Computed values

According to r2SCAN+D4, trigonal CS2O3F2 (P3121) has an E_latt of 88.9 kJ mol⁻¹.
According to r2SCAN+D4, monoclinic ZnC5PO3NH6Cl2 (P21/c) has an E_latt of 439.0 kJ mol⁻¹.
According to rev-vdW-DF2, BI3 (P63/m) has an E_latt of 70.9 kJ mol⁻¹.
At the r2SCAN+D4 level, monoclinic C6H10S (C2/c) shows an E_latt of 64.0 kJ mol⁻¹.
At the rev-vdW-DF2 level, hexagonal pentafluorophosphorane (PF5) (P63/mmc) shows an E_latt of 32.8 kJ mol⁻¹.